ωB97M-V/SMD//B3LYP-D4 with 12 explicit outer waters plus a DLPNO-CCSD(T) correction found without them predicts that the uptake of one C₂H₅NO₂ by aqueous [WO₃(OH)]⁻ to form [WO₂(C₂H₄NO₂)(OH)₂]⁻ (ligand, in any protonation state: acetohydroxamate) (remark: not checked against measurements, and ωB97M-V/SMD's mean absolute error on binding constants is 2.5 log units) has a log10 of the equilibrium constant at 25 °C of 4.9.